Crystal; Symmetry; Case; Method; Mean outward shift of the defect site's first shell of neighbours [Å]; Largest shift of a host atom [Å]
VMo3Ga2C2 (vanadium molybdenum gallium carbide); P3m1, trigonal; neutral missing C atom (Va(C)) (next to 6 Mo), supercell of 32 atoms; r²SCAN; -0.125; 0.128